{"compound": "hydroxylated (101) face of α-cristobalite SiO₂ with 4.9 OH nm⁻² present as single silanols", "system": "band of the torsion of OH bonded to Si (mixed with the skeletal bend at C bonded to three C and Ru; one mode per cell) at the reacting site after the step O-H* + Ru(EtCp)(dmpd) → O-Ru(dmpd)* + EtCpH (dmpd = 2,4-dimethylpentadienyl), supercell cross-section 1.6 nm²", "method": "r2SCAN+rVV10", "remark": "not checked against measurements; the product may have lower forms; less sure, as it couples to atoms that were held", "IR intensity per cell with the field normal to the surface [km/mol]": 4.0}